* Zn2SbBr (R-3m): GGA-PBE min. optical phonon freq. at Γ (imag. as negative) 26.52 cm-1
* CoOTeZn (R3m): SevenNet-l3i5 (machine-learned potential) min. optical phonon freq. at Γ (imag. as negative) 37.79 cm-1
* rutile O2Ti (P42/mnm), -1.5% biaxial strain in the (100) plane: PET-MAD-S 1.6 (machine-learned potential) min. optical phonon freq. at Γ (imag. as negative) -30.23 cm-1
* half-Heusler AuLuSn, at 2 GPa: GGA-PBEsol min. optical phonon freq. at Γ (imag. as negative) 140.9 cm-1
* Cr3Fe3Ge2 (P-6m2): MACE-MPA-0 (machine-learned potential) min. optical phonon freq. at Γ (imag. as negative) 61.97 cm-1
* GeS2Se2Sn, nanosheet: GGA-PBEsol min. optical phonon freq. at Γ (imag. as negative) 75.09 cm-1
* CoNiIn2 (P4/mmm), -0.8% biaxial strain in the (001) plane: MACE-MPA-0 (machine-learned potential) min. optical phonon freq. at Γ (imag. as negative) 103.4 cm-1
* Al2GaIn3Sb6 (P-4m2): GGA-PBEsol min. optical phonon freq. at Γ (imag. as negative) 33.49 cm-1